DFT results

At the DFT-r2SCAN level, BaNi6As2 (P4/mmm) shows a Bader volume averaged over Ba sites of 25.8 Å3, a Bader volume averaged over Ni sites of 11.9 Å3 and a Bader volume averaged over As sites of 22.4 Å3.

At the r²SCAN+U level, Mg3Fe3O8 (R-3m) shows a magnetic moment per atom of 0.43 μB/atom.

According to DFT-r2SCAN, Ba1 Mg5 Si2 (Immm) has a Bader volume averaged over Ba sites of 29.9 Å3, a Bader volume averaged over Mg sites of 11.4 Å3 and a Bader volume averaged over Si sites of 48.7 Å3.

At the DFT-r2SCAN level, Nb1 Pd2 (Immm) shows a ΔH$_f$ of -0.44 eV per atom.